First-principles data

Compound; Symmetry; System; Method; Remark; ⁶⁹Ga principal hyperfine coupling constant (smallest in magnitude) [MHz]; ⁶⁹Ga principal hyperfine coupling constant (second largest in magnitude) [MHz]; Gallium-69 hyperfine parameter along the principal axis of strongest coupling [MHz]
zinc-blende GaP; F-43m, no. 216; complex of Te substituting for P and O substituting for P, charge +1, spin 1/2, about C1 symmetry, nucleus: Ga with 3 P at 2.36 to 2.37 Å, with the most spin; HSE06; "this charge is never the stable one; the isotropic part lacks core polarization"; 1568; 1568; 1812
wurtzite GaN; P63mc, no. 186; Ca substituting for Ga, charge +1, spin 1, about Cs symmetry, nucleus: Ga with 4 N at 1.93 to 1.95 Å, 3.4 Å from the atom with the most spin, mean of 2 alike; HSE06; the isotropic part lacks core polarization; -6.32; -7.05; -7.23
4H-SiC; P63mc, no. 186; complex of Ga substituting for Si and B substituting for C, 4H polytype, charge -1, spin 1/2, on the hexagonal site of Si and the quasi-cubic site of C, about Cs symmetry, nucleus: Ga with 3 C at 1.98 Å and 1 B at 2.12 Å, part of the defect, 2.12 Å from the atom with the most spin; HSE06; the isotropic part lacks core polarization; 6.91; 7.41; 240
zinc-blende GaAs; F-43m, no. 216; complex of a vacant Ga site and Te substituting for As, charge 0, spin 1, about C3v symmetry, nucleus: Ga with 4 As at 2.45 to 2.46 Å, 4.85 Å from the atom with the most spin, mean of 3 alike; HSE06; "the ground state is unsure; probably depends on the cell's size; the isotropic part lacks core polarization"; -6.62; -6.92; -7.20